[HSE06-D3(BJ)//r²SCAN+rVV10] (101) face of α-cristobalite (SiO2) bearing 4.9 single silanols (≡Si–OH) per square nanometre, reaction O-H* + AlH3(NMe3) → O-AlH2(NMe3)* + H2 (first ligand exchange), 1.63 nm² cell (remark: not checked against measurements): pre-reaction adsorption energy (negative = energetically favorable) = -0.84 eV, final-state energy with the by-product desorbed, referenced to the isolated reactants = -1.96 eV, reaction energy from separated reactants to separated products at the most favorable site found = -2.11 eV, E(adsorbed products before desorption) − E(separated reactants) = -2.05 eV, desorption energy of the gas-phase product = 0.09 eV
[LAK on r²SCAN geometries] amorphous In-Ga-Zn oxide (In:Ga:Zn = 2:1:3), In atom (with a share of the trapped electrons; neighbours O at 2.20, 2.28 and 2.45 Å; H at 2.43 Å; nearest metal Zn at 3.08 Å; 1.79 Å from the defect) at an O vacancy holding one H (charge -1; as H on metal; the missing O was bonded to 2 In, 1 Ga and 1 Zn; nearest metals In at 1.8 Å, In at 2.2 Å, Ga at 2.4 Å, Zn at 2.8 Å and Zn at 3.4 Å) (remark: such values missed their lab check, which had only other elements; a learned potential made the glass; it may ionize in a larger cell; metals trap two of the electrons, and in HSE06 such forms are almost never as stable as charge +1; includes a lasting rearrangement of the glass): ¹¹⁵In NQCC (C_Q) = -299 MHz, η (EFG) = 0.70
[r2SCAN] MoSi2 (molybdenum disilicide) [I4/mmm, #139], F interstitial defect (F_i), most stable site, F next to 1 Si and 1 Mo: smallest ħω of the three localized F modes in a rigid host lattice = 21 meV, energy quantum of the second-highest of the three localised fluorine vibrations with the host held fixed = 21 meV, highest vibrational mode energy ħω of F (host atoms fixed) = 109 meV
[r²SCAN+rVV10] adsorbate-free rutile SnO2(110), etch step *SnBr2 + HBr(g) → *SnBr2-Br + H (on 1 O) (HBr splitting its H-Br bond; once the site has reacted with 2 HBr), 1.29 nm² cell (remark: not checked against measurements; a lower path may exist; a surface atom is also pulled from its site; no saddle was found; sensitive to the slab's thickness): activation energy E_a referenced to the path's starting point = 0.00 eV
[r²SCAN with a full core hole] amorphous Ga2O3, O atom (neighbours Ga at 1.92 Å (which has 4 O), Ga at 2.00 Å (4 O), Ga at 2.01 Å (5 O), Ga at 2.34 Å (5 O); 2.07 Å from the defect) at an O vacancy (charge +2; the missing O was bonded to 3 Ga; nearest metals Ga at 1.7 Å, Ga at 2.1 Å, Ga at 2.8 Å, Ga at 3.1 Å and Ga at 3.6 Å), 1 eV broadening, energy scale calibrated to ZnO's measured peak (remark: not checked against measurements; a learned potential made the glass; includes a lasting rearrangement of the glass): peak absorption cross section at the oxygen K edge (1st peak out of 2) = 1.18 Mb, O K-edge XAS peak cross-section (peak 2 of 2) = 0.78 Mb
[HSE06] 3C-silicon carbide [F-43m, #216], substitutional Ga impurity at the Si site (Ga_Si), 3C polytype, charge 0, spin 1/2, about C3v symmetry, nucleus: Si with 4 C at 1.87 to 1.89 Å, 4.9 Å from the atom with the most spin, mean of 3 alike (remark: the isotropic part lacks core polarization): smallest-magnitude principal value of the ²⁹Si hyperfine tensor = -0.59 MHz, intermediate-magnitude principal value of the ²⁹Si hyperfine tensor = 5.44 MHz, largest-magnitude principal component of A(²⁹Si) = 5.63 MHz
[DD-r²SCAN] zinc-blende ZnS, substitutional Al impurity at the Zn site complexed with a vacancy on the S sublattice (Al_Zn–V_S), in its lowest form at each charge (remark: not checked against measurements): lowest principal elastic dipole moment at charge -1 and E_F = E_v (positive sign: defect expands the lattice) = -12.5 eV, P_2 (principal elastic dipole components ordered P_1 ≤ P_2 ≤ P_3, positive = expansive), q = -1, E_F = E_VBM = -11.9 eV, highest elastic dipole principal value for the defect with charge -1, Fermi level at the top of the valence band (expansion positive) = -2.7 eV
[r²SCAN-D4//rev-vdW-DF2] solid Ti(C8H14NO2)2(OtBu)2 (C8H14NO2 has SMILES CC1(C)COC(C(C)(C)[O-])=N1), molecular crystal, space group P21/c, 4 formula units per primitive cell, hypothetical packing copied from the Zr analogue, an ordered model of a disordered crystal (remark: the same calculation in rev-vdW-DF2 missed its lab check on differences between like compounds): sublimation energy at 0 K without ZPE = 117.8 kJ mol⁻¹, estimated sublimation enthalpy ΔH_sub at 298 K (static ΔE_sub − 2RT) = 112.8 kJ mol⁻¹, dispersion component (D4) of the static energy of sublimation = 85.9 kJ mol⁻¹
[r²SCAN+rVV10] Ta(110) with 0.8×10¹⁴ cm⁻² F adsorbed on the terrace, etch step *TaOF + *F → TaOF2(g) (the Ta is an adatom, and takes F from the terrace), 1.23 nm² cell: zero-point-energy contribution to the activation barrier = -0.02 eV
[r²SCAN+rVV10] OH-terminated α-Al2O3(0001) with a bridging-OH coverage of 15.3 per nm², reaction O-H* + Cu(acac)2 → O-Cu(acac)* + Hacac (first ligand exchange), 1.37 nm² cell (remark: this method missed its lab check on barriers; a lower path may exist; the saddle may be that of another motion): energy barrier measured from the adsorbed state = 1.57 eV, transition-state energy relative to the separated reactants = -0.30 eV, reverse activation barrier measured from the adsorbed final state = 0.31 eV, overall reaction barrier, maximum energy rise from any state to a subsequent state, including product desorption = 2.26 eV
[PBEsol] Si(100)-(2×1), with one H on each dimer atom, band of the C-C stretch of CH3 bonded to C (mixed with the rock of CH3 bonded to C; the higher in wavenumber of 2 such; one mode per cell) at the reacting site after the step Si-H* + Hf(NEtMe)4 → Si-NEtMe* + HfH(NEtMe)3, 1.2 nm² cell (remark: the product may have lower forms): average length of the stretching bonds = 1.519 Å
[ωB97X-D3(BJ)] gas-phase abstraction Ti(CH3)2Cp2 + O → Ti(CH2)(CH3)Cp2 + OH: q_Ti (Hirshfeld, product 1) = 0.31 e, O-H bond length in the second product (bond formed by the reaction) = 0.98 Å, Mayer's bond order for the new oxygen-hydrogen bond in the second-listed product = 0.99, Hirshfeld partial charge q(O) in the second product = -0.17 e